Simulation summary

DFT (r2SCAN) predicts that a suspended (001)-oriented film, 0.57 nm in thickness, of TaP [I41md, no. 109] (asymmetric slab of 4 atomic layers, ordered O adlayer (9 atoms/nm²) on the Ta-terminated top surface) (remark: not checked against measurements; for the clean film: magnetic here, unlike the bulk, perhaps spuriously) has a [E(slab + n O) − E(slab) − (n/2) E(O2)]/n without ZPE of -4.79 eV.